DFT results

With PBEsol, we obtain for Cu self-diffusion along the coincidence interface of Cu(111) with Ti(0001) (surface cell ratio 4:3, misorientation 30°, Ti strain ε1 = -0.6%, ε2 = -0.6%) (remark: the same calculation in r2SCAN missed its lab check; an idealized interface; may depend on the cell's width) an energy required to form a Cu self-interstitial of 1.66 eV.